At the HSE06 hybrid DFT level, rhombohedral SrGa2As2O7 [R32] shows a theoretical E_g^dir of 5.52 eV. According to r2SCAN meta-GGA, orthorhombic YNi2Au3 [Imm2] has a total magnetic moment per atom of 0.00 μ_B/atom.